{"formula": "NbWS4", "sg": "C2/m", "xc": "r²SCAN+rVV10", "volume [Å³ per atom]": 18.9}
{"formula": "TiNbSi4", "sg": "Amm2", "case": "neutral vacancy on the niobium sublattice (V_Nb), 30-atom cell, from the pure elements", "xc": "AM05", "remark": "doubtful: it includes the strain energy of another functional's geometry", "formation energy [eV]": 2.05}
{"formula": "Ba2ZrTiO6", "sg": "Cm", "case": "neutral vacancy on the oxygen sublattice (V_O) (next to 1 Ti), 30-atom cell, from the pure elements", "xc": "MACE-MPA-0 (machine-learned potential)", "formation energy [eV]": 5.03}
{"formula": "MnFe2Co(11-20) surface", "sg": "P3m1", "case": "7.3 Å film", "xc": "DFT (PBEsol)", "remark": "doubtful", "mean distance to the nearest neighbour [Å]": 2.324, "distance between the film's outermost nuclei [Å]": 5.895, "shortest distance between two atoms [Å]": 2.306}